Computed values

r2SCAN run on B diffusion along the coincidence interface of Rh(111) with N-terminated wurtzite AlN(000-1), matched at 4:3 surface cells, rotated by 30°, AlN strained by -0.1% and -0.1% (remark: this method missed its lab check; an idealized interface) finished: ΔE_sub of B relative to the most stable B state there = 0.27 eV, interstitial boron energy relative to the most stable boron state there = 0.00 eV